Computed values

[r²SCAN] RhV6Hf (P1, triclinic): volume = 14.3 Å³/atom
[r²SCAN] RuYO4 (P2/c, monoclinic): volume = 12.0 Å³/atom
[HSE] Fe3Sr5F19 (Cc, monoclinic): mean altermagnetic splitting in HSE06 = 0.006 eV
[r²SCAN] Sc2CaK2Te5 (R3m, rhombohedral): volume = 33.0 Å³/atom
[r2SCAN+rVV10] CuRhSrGe2 (I-4m2, tetragonal): bulk modulus = 86 GPa
[HSE] ScZn2LiS4 (R3m, rhombohedral): computed least direct gap = 3.05 eV
[full matrix elements in PBEsol, on HSE06's bands] Al2GaLiAs2Se2 (P-4m2, tetragonal), carriers: holes: hole mobility from full matrix elements = 80 cm²/(V s)
[r2SCAN+rVV10] ScSnSbS5 (P-1): net magnetic moment = 0.00 μB/atom
[r²SCAN] Ru2CaO5 (P2_1/c, monoclinic): largest atomic moment = 1.14 μB, magnetisation = 0.20 T, size of the spin polarisation at Fermi level = 71 %
[r²SCAN] NbMg2N3 (Imm2, orthorhombic): electronic permittivity by r2SCAN = 7.84
[GGA-PBEsol] GaNi3FeGe3 (Pm, monoclinic): net magnetic moment = 0.00 μB/atom
[r2SCAN+rVV10] (101) WBaSe4 surface (Pnma, orthorhombic) (remark: perhaps lowered by a distortion): surface energy = 0.28 J/m2
[r²SCAN] face-centered cubic Zr: net magnetic moment = 0.00 μB/atom
[r²SCAN] La2ScNiPt2C4 (P21/c): volume = 15.9 Å³/atom
[r2SCAN+U] Fe2Pb2O5 (Ima2, orthorhombic): volume = 14.3 Å³/atom
[r²SCAN] Y2Co3Al (R-3m): bulk modulus = 95 GPa
[r²SCAN] RuFeNiMgO6 (R3, rhombohedral): computed band gap = 0.83 eV
[r2SCAN+rVV10] Pd5Te3 (Pmmn, orthorhombic): formation energy = -0.31 eV/atom
[r2SCAN+U] NiInO3 (R3): largest atomic moment = 1.67 μB, magnetisation = 0.00 T, lead of parallel spins over the best other order = -2 meV per magnetic atom
[r2SCAN+U] FeCuSrO3 (P4/nmm, tetragonal): formation energy = -1.91 eV/atom
[r²SCAN] SrLa3SbSe4 (P4/nmm): volume = 29.4 Å³/atom
[r2SCAN+rVV10] P4O9 (P21/m), (100) surface: ionization energy = 7.57 eV
[r2SCAN+rVV10] ReBr2Cl2 (Cmmm, orthorhombic): net magnetic moment = 0.00 μB/atom
[r²SCAN] BaMnSbSe4 (P21/c): formation energy = -0.97 eV/atom
[r²SCAN] ScTa3N6 (Ia-3): computed least direct gap = 0.62 eV
[r²SCAN] Pd12TiY3 (Im-3m, cubic): density = 9.98 g/cm³, energy above competing phases = 9 meV/atom, cohesive energy = 4.96 eV/atom, states at Fermi level = 0.34 per eV per atom
[r²SCAN] Sn3Pd13Ni4 (P4/mmm, tetragonal) (remark: the magnetic order is undecided): largest atomic moment = 1.07 μB, magnetisation = 0.00 T, size of the spin polarisation at Fermi level = 0.00 %, lead of parallel spins over the best other order = -1 meV per magnetic atom
[r²SCAN] ε-Fe3C: largest atomic moment = 2.31 μB, magnetisation = 2.00 T, size of the spin polarisation at Fermi level = 45 %, lead of parallel spins over the best other order = 27 meV per magnetic atom; vs lab value: Fe3C (Pnma): saturation magnetisation = 1.5 T
[r2SCAN+U] V3Si2O7 (C2/m): density = 3.24 g/cm³, energy above competing phases = 231 meV/atom
[r²SCAN] NbMn6Al6Si8 (I4/mmm): volume = 12.3 Å³/atom
[r2SCAN+rVV10] Sc2Co2Se5 (I4/mmm, tetragonal): largest atomic moment = 0.54 μB, magnetisation = 0.00 T, size of the spin polarisation at Fermi level = 0.00 %, lead of parallel spins over the best other order = -38 meV per magnetic atom
[r²SCAN] AuPdV (C2/c, monoclinic): bulk modulus = 157 GPa